First-principles data

Mn4Co4SiGe3 (space group Pm) by r²SCAN -> mean Si–neighbor distance (9 nearest neighbors) 2.433 Å, mean Ge–neighbor distance (9 nearest neighbors) 2.481 Å